First-principles data

Calculations on Bi2CuHf4S11Cl (space group P21/m) with a learned potential, on slabs that it relaxed and DFT didn't yield a mean surface energy γ of the equilibrium morphology (slabs relaxed by ML force field, not by DFT) of 0.45 J m⁻², a Wulff area fraction of the main facet family from slabs relaxed with a machine-learning potential but not with DFT of 25 %, an equilibrium morphology flatness from MLFF-optimised slabs without DFT re-optimisation of 1.55, an elongation of the equilibrium crystal shape from slabs relaxed with a machine-learned potential rather than DFT of 1.38 and a Wulff particle sphericity Ψ (surface slabs relaxed by a machine-learning force field, not DFT) of 0.86.
With r²SCAN, we obtain for Lu3GeC (space group Cmcm) a theoretical density of 10.00 g/cc, an energy relative to competing phases of 4 meV per atom, a crystal binding energy relative to isolated atoms of 5.58 eV/atom and a density of states at the Fermi level of 0.40 per eV per atom.
Calculations on CuBe4CoO6 (space group P63/mmc, #194) with r2SCAN+U yield a heat of formation of -2.37 eV/atom.
Calculations on Ca15OsO16 (space group Cmmm, #65) with HSE06 yield a theoretical band gap Eg of 3.12 eV.